DFT results

Task: estimate the RPBE//r2SCAN+rVV10 result for the etch step Br2(g) → Br (on a further H) + Br (on a further Si), with the surface's Si-Si and Si-H parted, which frees HBr (the first reaction of Br2 near the Si-Si back bond of (*Si)2SiBr2; once the site has reacted with 1 HBr) on Si(111), with one H on each top Si atom (1.15 nm² cell) (remark: r2SCAN+rVV10 missed its lab check on barriers; another bond may react more easily).
Answer: activation barrier (from the adsorbed state) 0.86 eV, transition-state energy (relative to the separated reactants) 0.93 eV, reverse barrier 0.45 eV and overall barrier (largest rise from any state to a later one) 0.93 eV

Q: What does RPBE//r2SCAN+rVV10 give for the reaction H2O(g) → OH* + H* (dissociative adsorption; OH goes to the Si atom and H to the Ge atom) at the two atoms of one dimer (bare Si and bare Ge) on otherwise H-covered Si(001)-2×1 (2.36 nm² cell) (remark: r2SCAN+rVV10 missed its lab check on barriers)?
A: The activation barrier (from the adsorbed state) is 0.43 eV, the transition-state energy (relative to the separated reactants) is 0.09 eV and the reverse barrier is 1.86 eV.

Task: estimate the rev-vdW-DF2//r2SCAN+rVV10 result for the reaction PH2(tBu) → C4H10P* + H* (by P-H scission, with the H going to the surface's O; PH2(tBu) = (tert-butyl)phosphine) on amorphous Al2O3 film surface with an areal OH density of 7.2/nm² (1.11 nm² supercell) (remark: r2SCAN+rVV10 missed its lab check on barriers; a lower path may exist; one patch of a glass that a learned potential made; the slab has a lower form).
Answer: activation barrier (from the adsorbed state) 1.70 eV and transition-state energy (relative to the separated reactants) 0.85 eV

Q: What does rev-vdW-DF2//r2SCAN+rVV10 give for the etch step (*O)2SiF(OH) + HCl(g) → (*O)2SiClF + H2O(g) (HCl replacing OH) on α-quartz SiO2(0001) with 9.7 geminal silanols per nm² (1.44 nm² cell) (remark: r2SCAN+rVV10 missed its lab check on barriers)?
A: The activation barrier (from the adsorbed state) is 1.12 eV, the transition-state energy (relative to the separated reactants) is 0.83 eV, the reverse barrier (from the adsorbed products) is 0.66 eV and the overall barrier (largest rise from any state to a later one, desorption included) is 1.16 eV.